DFT results

r²SCANh run on MgCdS2 (space group P3m1) finished: computed E_g^dir = 3.082 eV
HSE06 run on Pb₆SSe₅ (space group No. 12), (100) in-plane biaxial strain of -1% finished: longest Se bond length in the first coordination shell = 3.114 Å, out-of-plane strain normal to (100) = 0.997 %
HISS run on CdSnAsSb (space group Cm) finished: volume per atom = 31.1 Å3/atom
r2SCAN run on W3Ta2Mo7 (space group Immm) finished: calculated density = 13.69 g/cc, mean nearest-neighbour (NN) spacing = 2.738 Å, unit-cell edge length a = 4.495 Å, cell parameter along the b axis = 6.356 Å, cell parameter along the c axis = 13.46 Å, avg. distance from Mo to its 8 NNs = 2.749 Å
r2SCAN run on Cu₃LaB (space group No. 221) finished: calculated density = 7.436 g/cc, mean nearest-neighbour (NN) spacing = 2.293 Å, unit-cell edge length a = 4.236 Å, average distance from the Cu site to its 2 nearest neighbors = 2.118 Å
r2SCAN run on BiSnInAu₂Sb (space group No. 115) finished: average DOS within approximately ±0.4 eV of the Fermi level = 0.417 states/eV per atom, ω_max(Γ) of the simulation cell = 140.0 1/cm, enthalpy of mixing ΔH_mix from the P4̄m2 end members Au₂InSn₂Sb and Au₂InBi₂Sb = -5.280 meV atom⁻¹
HSEsol run on Hf2Sn (space group Cmmm), +1% biaxial strain in the (100) plane finished: volume per atom = 21.2 Å3/atom
LDA (VWN) run on Ni8N (space group Fm-3m) finished: magnetization M = 0.24 μB/atom